DFT results

Formula  Space group  System  Theory  Remark  Result
triclinic MoSi15C8N32  P1, No. 1  -  DFT (r2SCAN)  the magnetic order is undecided  net magnetic moment 0.04 μB per atom
LiTaO2  P63/mmc  (0001) surface  r2SCAN+U  -  surface energy 1.14 J/m²